Calculated properties

r2SCAN+rVV10 gives BaZnCl4 in Pnna (at 300 K) a cutoff frequency for 50% of the phonon heat transport in 100 nm grains of 30 1/cm and a cutoff frequency for 90% of the phonon heat transport in 100 nm grains of 103 1/cm.